Within DFT (r2SCAN), an interstitial O2 molecule in amorphous In-Zn oxide (In:Zn = 1:5) (mean over sites beside voids) (remark: a learned potential made the glass; not checked against measurements, and a related check on crystals missed; the sites that gave a value needn't be typical) is found to have a (0/2-) transition level below the conduction band of 0.46 eV and a (0/-) acceptor level below the conduction band of 0.75 eV.

interstitial O in amorphous In-Ga-Zn-O with an In:Ga:Zn atomic ratio of 1:1:2 (at a site where it rests at charge 0 as a peroxide ion, with O bonded to Zn at 1.98 Å, In at 2.30 Å, In at 2.33 Å, and O bonded to Zn at 2.05 Å, Zn at 2.30 Å) was studied in HISS (remark: a learned potential made the glass; not checked against measurements, and a related check on crystals missed; a single hole may be bound too weakly; one site in one model), where its (0/-) acceptor level below the conduction band equals 1.24 eV, its (-/2-) double acceptor level below the conduction band equals 2.27 eV, its acceptor ionization energy (0/-) equals 2.10 eV and its (-/2-) double acceptor level above the valence band equals 1.07 eV.

Within DFT (r2SCAN), an interstitially incorporated O2 molecule in amorphous indium-gallium oxide (In:Ga molar ratio of 1:2) (site next to a void, relaxing at q = 0 to triplet O2 with no O–metal bonds) (remark: a learned potential made the glass; not checked against measurements, and a related check on crystals missed; one site in one model) is found to have a (0/-) acceptor level below the conduction band of 0.31 eV.

Within HISS, interstitial H in amorphous In-Ga-Zn oxide (In:Ga:Zn = 1:3:6) (mean over sites) (remark: a learned potential made the glass; not checked against measurements; some of its traps are shallow in r2SCAN, and may ionise in a larger cell) is found to have a (+/-) transition level below the conduction band of -0.12 eV and a trap depth below EC of the (+1/-1) level, after any downhill migration hop in each charge state of -0.12 eV.